Crystal	System	Method	Remark	Result
W located at the Σ5 (001) twist grain boundary of fcc Ir	1 solute atom per 0.74 nm²	RPBE	the same calculation in r2SCAN missed its lab check	ΔE_seg for the most stable segregation site, bulk Ir substitutional reference (negative = attractive) -0.19 eV
S-segregated Ir(111)/wz-AlN(0001̄) coincidence interface, N-terminated	1 solute per 0.77 nm², 4:3 surface unit cell match, twist angle 30°, AlN strain 1% and 1%	r2SCAN	not checked against measurements; an idealized interface, with no sites tried inside the AlN	ΔE_seg for the most stable segregation site, bulk Ir substitutional reference (negative = attractive) -2.43 eV
interfacial Mg in the Ir(111)/Ta-TaN(0001) coincidence interface (Ta-terminated TaN, WC structure type)	most compressed Ir site, solute density 1/1.02 nm⁻², coincidence cell 16:13, twist 13.9°, ε(TaN) = 2.7%, 2.7%	r2SCAN	not checked against measurements; an idealized interface, with no sites tried inside the TaN	solute binding energy relative to a substitutional site in bulk Ir, negative if bound 0.01 eV
Cu at the coincidence interface between Ir(111) and bcc Ta(110)	0.77 nm² of interface per solute atom, supercell with 6:5 surface cells, rotation angle 19.5°, in-plane strains in Ta of 0.8% and -1.3%	r2SCAN	not checked against measurements; an idealized interface, with no sites tried inside the Ta	ΔE_seg for the most stable segregation site, bulk Ir substitutional reference (negative = attractive) -0.20 eV